compound	theory	E$_a$ from the adsorbed reactant [eV]	transition-state energy relative to the gas-phase reactant [eV]
Al(CH$_3$)F$_2$* → Al(CH$_3$)F* + F* on D0₂₃-ZrAl$_3$(110), Al-terminated	RPBE//rev-vdW-DF2	0.39	-0.97